With DFT-PBEsol, we obtain for Ag1 Ba1 Sn1 [P$\bar{6}$m2, hexagonal] a calculated band gap of 0.0 eV.

With DSH, we obtain for magnesium sulphide [P6$_{3}$/mmc, hexagonal] (with the lattice vectors of MgSe) a calculated band gap of 4.0 eV.

Calculations on Cr3 N1 [P6$_{3}$22, hexagonal] with hybrid DFT (HSE06) yield a calculated band gap of 0.0 eV.

Calculations on Ga1 In1 Nb1 [Cmcm, orthorhombic] with hybrid DFT (HSE06) yield a calculated band gap of 0.0 eV.

With PBEsol+DMFT, we obtain for Cr5 Mo1 [C2/m, monoclinic] a calculated band gap of 0.0 eV.

Calculations on Br1 Cs2 I1 O8 [I$\bar{4}$m2, tetragonal] with hybrid DFT (HSE06) (remark: doubtful: two programs disagree under PBEsol) yield a calculated band gap of 4.8 eV.

With HSE03, we obtain for HfNbV2C4 [Cmmm] a calculated band gap of 0.0 eV.

With hybrid DFT (HSE06), we obtain for Co2 Ni2 Pd1 Pt1 [Imm2, orthorhombic] a calculated band gap of 0.0 eV.

Calculations on Pt1 S7 Sn3 Te1 [R3m, rhombohedral] with evGW0@r2SCAN yield a calculated band gap of 1.2 eV.

Calculations on Ti3AlB [Pm-3m] with LAK yield a calculated band gap of 0.0 eV.

With rVV10, we obtain for Al2S2IBr [P1] a calculated band gap of 1.7 eV.

With hybrid DFT (HSE06), we obtain for CoPt7Ge2 [Cm] a calculated band gap of 0.0 eV.